Computed values

[rev-vdW-DF2] adsorbed BF + adsorbed H → adsorbed HF + adsorbed B over Ru(0001) (remark: not checked against measurements): reaction energy (each species adsorbed separately) = 2.12 eV
[rev-vdW-DF2] the reaction SiCl* + H* → HCl* + Si* on Co(0001) (remark: not checked against measurements): reaction energy (each species adsorbed separately) = 1.73 eV
[rev-vdW-DF2] reaction Cu(Me-amd)* + H* → Cu* + HMe-amd* on Cu(111), HMe-amd: N,N'-dimethylacetamidine, Me-amd: N,N'-dimethylacetamidinate (remark: this method puts whole depositions too far uphill): reaction energy (each species adsorbed separately) = 0.05 eV
[RPBE//rev-vdW-DF2] reaction Co(Cp)* → Co* + (Cp)* on Si-terminated CoSi2(111) precovered with 16.1 Si per nm², slab area 1.12 × 10⁻¹⁴ cm² per cell (remark: this method puts whole depositions too far uphill): reaction energy (each species adsorbed separately) = 1.24 eV
[optB88-vdW//rev-vdW-DF2] elementary step COOH* → CO2* + H* at the Al/Ni-terminated (110) surface of NiAl (remark: not checked against measurements): reaction energy (each species adsorbed separately) = -0.39 eV
[r2SCAN+rVV10//rev-vdW-DF2] the reaction SiF2I2* → SiF2I* + I* on Si-terminated MnP-type RhSi(011) (axes b < a < c) (remark: not checked against measurements): reaction energy (each species adsorbed separately) = -1.64 eV
[RPBE//rev-vdW-DF2] CHNH* → HCN* + H* on the Al-terminated RuAl(100) surface (remark: not checked against measurements): reaction energy (each species adsorbed separately) = 0.62 eV
[optB88-vdW//rev-vdW-DF2] the reaction CH2C* + O* → CHC* + OH* on Ir(111) (remark: not checked against measurements): reaction energy (each species adsorbed separately) = 0.97 eV
[optB88-vdW//r2SCAN+rVV10] clean W(110) surface, reaction Hf(NMe2)4 → C8H23HfN4* + H* (by C-H scission; Hf(NMe2)4 = tetrakis(dimethylamido)hafnium) at a full inhibitor layer of hexamethyldisilazane (bound by SiMe3(NHSiMe3) → Si2C6H18N* + ½ H2; 2.0 per nm²), 1.48 nm² of surface per supercell (remark: not checked against measurements; a product has no bond to the surface, and might desorb; the inhibitors move aside, over an unknown barrier): reaction energy (from the separated reactants to the adsorbed products) = -0.23 eV
[rev-vdW-DF2] reaction Ti(CH3CH(CH3)OH)(CH3CH(CH3)O)(NH)* → Ti(CH3CH(CH3)O)(NH)* + CH3CH(CH3)OH* on N/Ti-terminated TiN(100) (remark: this method puts whole depositions too far uphill): reaction energy (each species adsorbed separately) = 0.21 eV
[rev-vdW-DF2] reaction CH2NH* → CH2* + NH* on Si-terminated PtSi(011) (axes b < a < c) (remark: not checked against measurements; the surface itself rearranges): reaction energy (each species adsorbed separately) = 0.79 eV
[optB88-vdW//rev-vdW-DF2] dissociation step *CHC(C)O → *CCO + *CH on O/Rh(211) with 16.9 O atoms per nm² already on the surface, slab area 1.07 × 10⁻¹⁴ cm² per cell (remark: not checked against measurements; the surface itself rearranges; the layer rearranges into a higher form than its reference, and a lower one may exist; an adsorbed state may be short-lived; the layer rearranges into a lower form than its reference; the layer has a lower arrangement that the search missed; may include a further rebuilding of the surface; the layer is metastable): reaction energy (each species adsorbed separately) = -0.50 eV
[HSE06-D3(BJ)//r2SCAN+rVV10] Si(100)-(2×1), with one H on each dimer atom, reaction Si-H* + Si3H8 → Si-SiH2(SiH3)* + SiH4, 1.18 nm² cell (remark: not checked against measurements): reaction energy (from the separated reactants to the adsorbed products) = -0.64 eV, reaction energy (from the separated reactants to the separated products) = -0.45 eV, desorption energy of the gaseous product = 0.19 eV
[rev-vdW-DF2] the reaction NH3* + Br* → NH2* + HBr* on Si-terminated tetragonal MoSi2(112) (remark: not checked against measurements): reaction energy (each species adsorbed separately) = 1.20 eV
[ωB97M-V//r2SCAN+rVV10] methylated amorphous SiO2 with 2.8 Si-CH3/nm² and 1.4 OH/nm² (model of SiOCH), reaction [C2H3O2]* + Ru(tmm)(CO)3 → [C2H3O2]Ru(tmm)(CO)2* + CO (Ru(tmm)(CO)3 = tricarbonyl(trimethylenemethane)ruthenium) at a full inhibitor layer of acetic acid (bound by AcOH + OH* → C2H3O2* + H2O; 0.7 per nm²), 1.45 nm² of surface per supercell (remark: not checked against measurements; one patch of a glass that a learned potential made; the slab may have a lower form): reaction energy (from the separated reactants to the adsorbed products) = 0.89 eV, reaction energy (from the separated reactants to the separated products) = 1.06 eV
[r2SCAN+rVV10] amorphous TiO2 surface bearing 4.1 OH groups per nm², reaction [C4H9O3P]H* + MoCl5 → [C4H9O3P]MoCl4* + HCl at a full inhibitor layer of butylphosphonic acid (bound by BuPO3H2 + OH* → PC4H10O3* + H2O; 3.4 per nm²), less one molecule per cell,, 1.46 nm² of surface per supercell (remark: not checked against measurements; one patch of a glass that a learned potential made; the reference layer relaxed to a lower form): reaction energy (from the separated reactants to the separated products) = -0.27 eV
[optB88-vdW//rev-vdW-DF2] dissociation step H2(a) → 2 H(a) over Mo(110) with an adlayer of 2.7 CH2CHCH2 per nm², slab area 1.12 × 10⁻¹⁴ cm² per cell (remark: not checked against measurements): reaction energy (each species adsorbed separately) = -0.99 eV
[rev-vdW-DF2] elementary step CH3CCHCCH3* → CH3CCHCCH2* + H* at the Al/Rh-terminated (110) surface of RhAl (remark: not checked against measurements): reaction energy (each species adsorbed separately) = -0.25 eV
[rev-vdW-DF2] the reaction Al(CH3CH(CH2)CH3)F2* → Al(CH3CH(CH2)CH3)F* + F* on Al-terminated Al3Ti(110) (remark: this method puts whole depositions too far uphill): reaction energy (each species adsorbed separately) = 0.46 eV
[r2SCAN+rVV10//rev-vdW-DF2] elementary step CH2NH2* → CHNH2* + H* on the Al-terminated (110) surface of γ-TiAl (remark: not checked against measurements; the slab's lower magnetic state isn't used): reaction energy (each species adsorbed separately) = -0.18 eV
[HSE06-D3(BJ)//r2SCAN+rVV10] amorphous Al2O3 with 7.2 OH per nm², reaction OH* + imidazole → N2C3H3* + H2O, 1.11 nm² cell (remark: not checked against measurements; one patch of a glass that a learned potential made; other bonds change too; the slab has a lower form): reaction energy (from the separated reactants to the adsorbed products) = -0.14 eV, reaction energy (from the separated reactants to the separated products) = 0.81 eV, desorption energy of the gaseous product = 0.95 eV
[r2SCAN+rVV10] otherwise clean Si0.75Ge0.25(001)-2×1, strained to the lattice of Si (−1.0%), reaction Cl* + H* → HCl(g) (recombinative desorption) at the two atoms of one dimer (Si-Cl and Si-H), 2.36 nm² cell (remark: not checked against measurements; one random arrangement of the alloy): reaction energy (to the separated products) = 2.86 eV
[r2SCAN+rVV10] amorphous HfO2 surface bearing 6.7 OH groups per nm², reaction O-H* + Hf(MeCp)2Me2 → O-Hf(MeCp)Me2* + MeCpH (Hf(MeCp)2Me2 = dimethylbis(methylcyclopentadienyl)hafnium) at a full inhibitor layer of butanethiol (bound by BuSH + OH* → C4H9S* + H2O; 3.3 per nm²), 1.19 nm² of surface per supercell (remark: not checked against measurements; a surface atom is drawn up, over an unknown barrier; one patch of a glass that a learned potential made): reaction energy (from the separated reactants to the adsorbed products) = 1.72 eV
[rev-vdW-DF2//r2SCAN+rVV10] clean germanium-terminated silicon (001) surface, 2×1, reaction As (adatom) + Ge (top layer) → As (top layer) + Ge (adatom) (an adatom's exchange into the top layer), slab model with a 2.36 nm² lateral cell (remark: not checked against measurements): reaction energy = -0.32 eV, reaction energy (to the product, at the best site found) = -0.40 eV
[RPBE//rev-vdW-DF2] *CH3C(C)CH → *CH3CC + *CH on the Si-terminated (10-12) facet of TaSi2 (remark: not checked against measurements): reaction energy (each species adsorbed separately) = 0.35 eV
[optB88-vdW//rev-vdW-DF2] elementary step CH2CC* → CHCC* + H* at the Ni/Si-terminated (111) surface of NiSi (remark: not checked against measurements): reaction energy (each species adsorbed separately) = -0.28 eV
[rev-vdW-DF2] SiBr2CH3* → SiBrCH3* + Br* on the Si-terminated NbSi2(10-12) surface (remark: not checked against measurements): reaction energy (each species adsorbed separately) = -0.42 eV
[rev-vdW-DF2] SiBr2N(CH3)2_ad → N(CH3)2_ad + SiBr2_ad on ZrSi2(021) (Si-term., c < a < b) (remark: not checked against measurements): reaction energy (each species adsorbed separately) = -0.62 eV
[RPBE//rev-vdW-DF2] the reaction PF* → F* + P* on Si-terminated IrSi(011) (axes b < a < c) (remark: not checked against measurements): reaction energy (each species adsorbed separately) = -0.89 eV
[rev-vdW-DF2] reaction Si(CH3)(OC(CH3)(CHC(CH3)(O)))* → acac* + SiCH3* on Ni(111), acac: acetylacetonate (remark: not checked against measurements): reaction energy (each species adsorbed separately) = 0.34 eV
[r2SCAN+rVV10] amorphous SiCN:H dielectric whose H atomic fraction is 21% (represented by Si46N32C26H28), reaction Si-H + HF → Si-F + H2 of one molecule with one Si-H bond, typical-bond average, N = 3 (remark: this method missed its lab check on reaction energies; the glass is a bond-switching model; this glass's gap and easiest reactions may be those of defects): reaction energy (from the free gas and the empty glass, with the by-product removed to the gas, negative if favourable) = -1.53 eV